Computed values

compound; symmetry; system; method; remark; result
hexagonal Pd₂Ge; -; -; r2SCAN meta-GGA; -; "signed spin polarisation of the current (majority +, minority −) 0.00 %; smallest principal plasma frequency 4.53 eV; free-carrier plasma frequency along the direction where it is highest 5.25 eV; ρλ figure of merit 17.5 10⁻¹⁶ Ω m²; ρ_0λ along the optimal transport axis 14.4 10⁻¹⁶ Ω m²; ρλ along the worst axis 19.7 10⁻¹⁶ Ω m²"
BeZn₂O₃; No. 44; temperature: 300; DFT (PBEsol); -; "lattice thermal conductivity along the most conductive direction at 300 K from the Boltzmann transport equation with PBEsol 24.57 W/mK; average κ_L at 300 K without isotope scattering (PBEsol, phonon BTE) 24.53 W/mK; τ_4ph⁻¹/τ_tot⁻¹ of heat-carrying modes (300 K, BTE, PBEsol) 6.6 %; phonon mean free path at 50% cumulative lattice thermal conductivity at 300 K (BTE, PBEsol) 78.1 nm; phonon thermal conductivity in the a direction at 300 K from the BTE with PBEsol force constants 24.57 W/mK; κ_L along b at 300 K (BTE, PBEsol) 21.52 W/mK"
Hg₂GeSiSb₄(101) surface; No. 82; -; r2SCAN+rVV10; -; E_surf 0.53 J/m²
TaTiC₂; No. 123; -; Ziman's formula (on r2SCAN's electron-phonon coupling, with PBEsol's spin-orbit correction); -; temperature coefficient of the phonon-limited resistivity at 300 K (r2SCAN, with any spin-orbit correction) 0.455 % per K
Ti₂MnS₆; No. 162; -; r2SCAN meta-GGA; -; magnetic moment 0.00 μB per atom
Tm₂GeTe; No. 166; -; Boltzmann equation in r2SCAN+rVV10; -; "off-diagonal share of the lattice thermal conductivity at 300 K from r2SCAN Boltzmann transport 0.00 %; mean fractional phonon linewidth ⟨Γ/ω⟩ at T = 300 K from vdW-corrected r²SCAN 0.5 %"
SnFe₂S₄; No. 62; -; r2SCAN meta-GGA; -; formation enthalpy -0.43 eV per atom
Ge₂Te₃; No. 162; temperature: 300; HSE06+D3; -; "4-phonon scattering normalised by total scattering for heat-transporting modes at 300 K (phonon Boltzmann equation, HSE06 hybrid DFT) 6.0 %; phonon MFP at 50% of cumulative κ_L at 300 K from the HSE06 Boltzmann transport equation 24.2 nm"
TmScB₂O₆; No. 148; -; HSE06 hybrid DFT; -; V/N 10.7 A^3/atom
Ca2Pd2Ga; C2/c; -; r2SCAN meta-GGA; -; ρ_ph(300 K) along the best-conducting direction (r2SCAN, SOC-corrected where applicable) 10.48 μΩ·cm
BiLiSiO₄; No. 62; gap: HSE06, wavelength: 589, thickness: 500; r2SCAN with spin-orbit coupling, by independent particles and with the shift to HSE06's gap; -; "difference in optical absorption threshold between polarizations including spin-orbit interaction 0.00 eV; absorption coefficient α at λ = 589 nm (SOC included) 0 per μm; upper limit of solar power conversion efficiency (PCE) for a 500 nm film with SOC included 0.0 %; electronic part of the relative permittivity at the IPA level with spin-orbit effects 4.04; SOC-corrected Abbe value 21.1"
inverse spinel magnesium indium sulfide; No. 74; -; HSE06 hybrid DFT; -; "calculated E_g^dir 1.98 eV; calculated E_g (with SOC) 1.98 eV"
Ce₂CaN₃; No. 12; -; r2SCAN meta-GGA; -; incompressibility 123 GPa
Bi₃Sr₃Ba₂; No. 193; -; r2SCAN meta-GGA; the magnetic order is undecided; magnetic moment 0.11 μB per atom
La₂CaC; No. 164; gap: HSE06; an index that was given by hand; with an index that was given by hand; "best focus (BF) difference between two pitches on the photomask 14.7 nm; thickness for OD 3 at 193 nm 70 nm; image contrast of the mask's dense lines 94.0 %; n_film(193 nm) 0.92; extinction coefficient κ of the film at a wavelength of 193 nm 1.62"
Cd2SnSiP4; I-4; -; G0W0 with spin-orbit coupling; -; calculated bandgap energy 1.97 eV
AlIn₂AsSe₃; No. 8; -; r2SCAN+rVV10; -; V/N 27.2 A^3/atom
ScP₃O₉ (scandium metaphosphate); No. 9; -; r2SCAN meta-GGA; -; calculated Kane energy at the minimum direct band gap 0.03 eV
GaCdSbTe; No. 160; temperature: 300; r2SCAN+rVV10; -; lattice thermal conductivity along the c axis at 300 K (BTE, r2SCAN) 6.08 W/mK
Pb₃Li₂Na; No. 191; -; r2SCAN meta-GGA; -; magnetic moment 0.00 μB per atom
Sn₂Ni₂Sr; No. 129; -; r2SCAN+rVV10, from the optical spectrum; -; intraband plasma energy ħω_p 4.48 eV
ZnBaCl₄; No. 60; -; HSE06 hybrid DFT; -; calculated E_g^dir 6.22 eV
SmCo2P2; I4/mmm; (001) surface; r2SCAN meta-GGA; -; WF 2.30 eV
Nb₂CaO₄; No. 57; -; r2SCAN meta-GGA; -; LTC in the direction of easiest heat flow at 300 K from the phonon Boltzmann equation at the r2SCAN level 34.87 W/mK